{"compound": "Hf3V8Al", "space_group": "R3m", "method": "r2SCAN", "g(EF) [per eV per atom]": 1.06}
{"compound": "MgPd6Au2", "space_group": "C2/m", "method": "r2SCAN", "g(EF) [per eV per atom]": 0.83}